Calculated properties

clean (110) facet of rutile-structured GeO2, etch step *Ge + *OH + HF(g) → *Ge-F + H2O(g) (HF turning OH into H2O; once the site has reacted with 1 HF), cell area 1.07 nm² by r2SCAN+rVV10 (remark: sensitive to the slab's thickness) → Ge-F separation at the saddle point (bond formed in the reaction) 1.96 Å, O-H separation at the saddle point (bond formed in the reaction) 1.22 Å, r(F-H) at the TS, bond broken 1.17 Å, O-Ge distance at the transition state, a bond that the reaction breaks, shorter of two 2.11 Å, O–Ge distance at the saddle point, longer of two bonds broken by the reaction 2.11 Å, lower bound on the imaginary-mode wavenumber of the transition state 404 cm⁻¹
Si(100)-(2×1), with one H on each dimer atom, etch step (*Si)2(*SiH)GeF + HF(g) → (*Si)2GeF2 + *SiH2 (HF breaking the Ge-Si dimer bond; Ge in place of the reacting Si atom), 1.18 nm² cell by r2SCAN+rVV10 → Ge-F separation at the saddle point (bond formed in the reaction) 2.14 Å, Si-H separation at the saddle point (bond formed in the reaction) 2.04 Å, r(F-H) at the TS, bond broken 1.02 Å, r(Ge-Si) at the TS, bond broken 3.13 Å, lower bound on the imaginary-mode wavenumber of the transition state 247 cm⁻¹
Si0.5Ge0.5(100) (2×1) reconstruction with one F on each atom of the dimers, etch step (*Ge)GeF3 + *Ge-F → *Ge + *Ge + GeF4(g) (GeF4 leaving, with a neighbour's F; once the site has reacted with 2 F2), cell area 1.22 nm² by r2SCAN+rVV10 (remark: one random arrangement of the alloy; the saddle covers only a later part of the step) → Ge-F separation at the saddle point (bond formed in the reaction) 1.72 Å, r(Ge-F) at the TS, bond broken 5.02 Å, Ge-Ge interatomic distance at the saddle point, a bond the reaction breaks 2.94 Å, lower bound on the imaginary-mode wavenumber of the transition state 83 cm⁻¹
hydroxylated (101) face of α-cristobalite (SiO2) bearing 4.9 Q³ silanols per nm², etch step (*O)3Ge(OH) + HF(g) → (*O)3GeF + H2O(g) (HF replacing OH; Ge in place of the reacting Si atom), in-plane cell area of 1.63 nm² by r2SCAN+rVV10 → Ge-F distance at the transition state (a bond that the reaction forms) 2.05 Å, O-H distance at the transition state (a bond that the reaction forms) 1.19 Å, scissile F–H bond length in the transition structure 1.17 Å, scissile Ge–O bond length in the transition structure 1.89 Å, lower bound for the imaginary wavenumber at the transition state 648 cm⁻¹
Ge(110) surface with each topmost Ge atom bonded to one H atom, etch step (*Ge)(*GeH)2GeH + HF(g) → (*GeH)2GeHF + *GeH (HF breaking the Ge-Ge back bond), in-plane cell area of 1.36 nm² by r2SCAN+rVV10 → Ge-F distance at the transition state (a bond that the reaction forms) 2.17 Å, Ge-H distance at the transition state (a bond that the reaction forms) 2.02 Å, scissile F–H bond length in the transition structure 1.01 Å, scissile Ge–Ge bond length in the transition-state geometry 3.29 Å